First-principles data

Ca3Tl (Fm-3m) was studied in r2SCAN, where its Im ε_inter at ħω = 0.5 eV equals 26, its Im ε_inter at ħω = 0.75 eV equals 19, its Im ε_inter at ħω = 1 eV equals 39, its Im ε_inter at ħω = 1.25 eV equals 38, its Im ε_inter at ħω = 1.5 eV equals 29 and its Im ε_inter at ħω = 2 eV equals 17.
Sr3Au3Zn8 (Immm) was studied in r2SCAN, where its CIELAB lightness L* equals 84, its a* (CIELAB colour) equals 3, its CIELAB b* equals 1 and its metric chroma C*ab equals 3.
Within r2SCAN+rVV10, C18H34MgN4O14 (P-1) is found to have a DOS effective mass md* of the conduction band of 6.5 m0, a Nc at 300 K of 4.1e+20 cm⁻³, an energy of the next conduction band above the lowest one of 0.19 eV, a hole effective mass of 10 m0, a hole DOS mass mdh of 7.8 m0 and a valence band effective density of states Nv at 300 K of 5.4e+20 cm⁻³.
Within r2SCAN+rVV10 shifted to the HSE06 gap, Rb3LiTh2S6 (C2/m) is found to have a n∞ of 2.12, a high-frequency dielectric constant of 4.49, a refractive index n (λ = 589 nm) of 2.21, an optical birefringence (λ → ∞) of 0.083, a refractive-index anisotropy at 589 nm of 0.104 and a constringence of 16.
Within r2SCAN, Y3Pd12Ag (P4/mmm) is found to have a shear modulus G of 48.7 GPa, an E of 131 GPa, a Poisson's ratio of 0.35, a theoretical density of 10.2 g/cm³, a hydrostatic bulk modulus of 141 GPa and a Ranganathan–Ostoja-Starzewski anisotropy index of 1.1.
Within r2SCAN, Ca2Ir3AuGa4 (P-4m2) is found to have an EFG Vzz (Ca) of 1.84 ×10²¹ V/m², a (Vxx − Vyy)/Vzz at the Ca site of 0.27, a magnitude of the Ca quadrupole coupling constant of 1.82 MHz and a highest Ca NQR frequency of 0.386 MHz.
Y2Ni3ZnSi4 (P-4m2) was studied in r2SCAN, where its Y 4d projected DOS at the Fermi level (states/eV per Y atom) equals 0.41, its Ni 3d projected DOS at the Fermi level (states/eV per Ni atom) equals 0.32, its Zn 3d projected DOS at the Fermi level (states/eV per Zn atom) equals 0.015 and its Si 3p projected DOS at the Fermi level (states/eV per Si atom) equals 0.23.
Within r2SCAN, LiRh3Cd4 (I4/mmm) is found to have an average Bader charge of Li of 0.86 e, an average Bader charge of Rh of -0.53 e and an average Bader charge of Cd of 0.19 e.
Mn3B7O13Br (F-43c) was studied in r2SCAN+U, where its maximum spin moment within an atomic sphere equals 4.21 Bohr magnetons, its average spin splitting within 1 eV below the valence band maximum equals 0.002 eV, its mean spin splitting ⟨ΔEs⟩ of the empty bands (lowest 1 eV) equals 0.001 eV and its stabilization energy of the best altermagnetic state over the best competing magnetic state equals 2.6 meV per magnetic atom.
Within r2SCAN+rVV10, KAg2Cl3 (Cmcm) is found to have an EFG Vzz (K) of -1.25 ×10²¹ V/m², a (Vxx − Vyy)/Vzz at the K site of 0.65, a magnitude of the K quadrupole coupling constant of 1.82 MHz, a highest K NQR frequency of 0.974 MHz, an EFG Vzz (Ag) of -6.30 ×10²¹ V/m² and a (Vxx − Vyy)/Vzz at the Ag site of 0.73.
Within r2SCAN+rVV10, C32H22F10N2O6 (P-1) is found to have an average Bader volume per C atom of 8.6 Å^3, an average Bader volume per H atom of 6.0 Å^3, an average Bader volume per O atom of 16.8 Å^3, an average Bader volume per N atom of 13.4 Å^3 and an average Bader volume per F atom of 15.3 Å^3.
Within r2SCAN+U, LiMn2SbO6 (R3) is found to have a DOS effective mass md* of the conduction band of 4.8 m0, a Nc at 300 K of 2.7e+20 cm⁻³, an energy difference from the first conduction band to the next with the same spin of 0.26 eV, an energy offset to the CBM of the other spin channel of 1.01 eV, a hole effective mass of 1.5 m0 and a hole DOS mass mdh of 2.5 m0.
Within r2SCAN, Hf2Ir (I4/mcm) is found to have a plasma energy of 3.50 eV, a r.m.s. Fermi speed of 3.23 ×10⁵ m/s, a resistivity–mean free path product (ρλ) of 14.6 ×10⁻¹⁶ Ω m², a minimum plasma frequency of 3.15 eV, a plasma frequency along the direction where it is highest of 3.67 eV and a product of resistivity and electron mean free path along the most favourable axis of 13.5 ×10⁻¹⁶ Ω m².
Y4Ru3Pt (Pmmm) was studied in r2SCAN, where its average Bader volume per Y atom equals 14.3 Å^3, its average Bader volume per Ru atom equals 25.0 Å^3 and its average Bader volume per Pt atom equals 26.9 Å^3.
Within r2SCAN+rVV10, C14H14BrFO (P1) is found to have an electron effective mass at 19° from the normal to the ac plane of 3.9 m0, an electron effective mass me* at 18° from c of 10 m0 and an electron effective mass m* along a direction tilted 17° from the reciprocal axis a* of 42 m0.
La4SiBi2 (I-42d) was studied in r2SCAN+rVV10, where its bismuth 6s occupation number per atom equals 1.6, its occupied Bi 6s band center relative to the Fermi level equals -10.84 eV, its bismuth 6p occupation number per atom equals 3.6 and its occupied Bi 6p band center relative to the Fermi level equals -2.42 eV.
KPu4Cl12 (Im-3) was studied in HSE06, where its calculated single-spin-channel band gap equals 7.16 eV.
Mo5FeRh6 (Immm) was studied in r2SCAN, where its minimum iron–rhodium bond distance d_min equals 2.70 Å, its minimum molybdenum–rhodium bond distance d_min equals 2.71 Å and its minimum Mo–Mo interatomic distance equals 2.72 Å.
TiMnFe (Imma) was studied in r2SCAN, where its average Bader charge of Ti equals 1.24 e, its average Bader charge of Mn equals -0.47 e and its average Bader charge of Fe equals -0.77 e.
Within r2SCAN, Mg3RhIn4 (I4/mmm) is found to have a volume-normalized absorption cross section of a small nanosphere in water (400–700 nm) of 12 μm²/μm³ and a volume-normalized absorption cross section of a small nanosphere in water (700–1350 nm) of 3.4 μm²/μm³.
Within r2SCAN, Ti2TaAuC (P4/mmm) is found to have an Im ε_inter at ħω = 3 eV of 11 and an Im ε_inter at ħω = 5 eV of 10.
CsK3Na2As2 (P3m1) was studied in HSE06, where its calculated band gap equals 0.8 eV.
Within r2SCAN+rVV10, Rb2CuAuBr2Cl4 (I4/mmm) is found to have an average Bader charge of Rb of 0.88 e, an average Bader charge of Cu of 0.76 e, an average Bader charge of Au of 0.72 e, an average Bader charge of Br of -0.59 e and an average Bader charge of Cl of -0.52 e.
La2Mg4CoPd (Amm2) was studied in r2SCAN, where its ΔHf equals -0.3 eV per atom.